Computed values

Ca$_{4}$Ag$_{3}$Zn in Pmm2 by r2SCAN -> net magnetic moment 0.00 μB/atom
Ca$_{3}$MoO$_{6}$ in R-3 by HSE06 -> theoretical least direct gap 4.03 eV, theoretical band gap with spin-orbit coupling 4.02 eV